First-principles data

compound	method	remark	result	observed
Pd4Se(001)/Y2Si2O7(110)	r2SCAN+rVV10	this method failed a lab check: work of separation	work of separation 1.11 J/m²	-
P4/mmm TiAlN2(001) [rock salt (100)] on Fm-3m Co(111)	r2SCAN+rVV10	-	work of separation 3.17 J/m²; minimum distance across the interface d_min 2.08 Å; contact potential across the interface -3.45 eV	-
CuBr(110)/AlInP2(100) [zincblende (110)]	r2SCAN+rVV10	-	work of separation 1.22 J/m²; minimum distance across the interface d_min 2.18 Å; interface dipole Δ -0.340 eV	-
CdTe(110)/CaPtF6(01-12)	r2SCAN+rVV10	-	work of separation 0.181 J/m²; minimum distance across the interface d_min 2.47 Å; interface dipole Δ -0.223 eV	-
P-3m1 MgO2H2(0001) on F-43m BeTe(111)B, fit 2	r2SCAN+rVV10	-	work of separation 1.22 J/m²; minimum distance across the interface d_min 1.69 Å; interface dipole Δ -5.40 eV	-
InN(10-10)/InF3(01-12)	r2SCAN+rVV10	-	work of separation 1.37 J/m²; minimum distance across the interface d_min 2.07 Å; interface dipole Δ -0.399 eV	-
PdCoO2(0001)/Ti2AlC(0001), fit 2	r2SCAN+rVV10	-	work of separation 6.83 J/m²; minimum distance across the interface d_min 1.90 Å; contact potential across the interface 3.17 eV	-
Ni(111)/BeO(11−20) (wurtzite type)	r2SCAN+rVV10	this method failed a lab check: a work of adhesion's change between two substrates	work of separation 0.900 J/m²; min(W_sep, 2γ_metal) 0.900 J/m²; contact angle 129 °	Ni on BeO: work of adhesion = 0.187 J/m² (liquid metal)
CoF2(100)/TiO2(101) [I4_1/amd]	r2SCAN+rVV10	-	work of separation 0.865 J/m²; minimum distance across the interface d_min 1.88 Å; interface dipole Δ -0.192 eV	-
B2O3(01-11)/rhombohedral MoS2(0001)	r2SCAN+rVV10	-	work of separation 0.252 J/m²; minimum distance across the interface d_min 2.95 Å; interface dipole Δ -0.0574 eV	-
Y2C(10-14)/Ru7B3(10-10), fit 2	r2SCAN+rVV10	-	work of separation 3.86 J/m²; minimum distance across the interface d_min 1.57 Å; contact potential across the interface -2.01 eV	-
AlF3(01-12)/CaO(100)	r2SCAN+rVV10	-	work of separation 0.368 J/m²; minimum distance across the interface d_min 2.40 Å; interface dipole Δ 0.0230 eV	-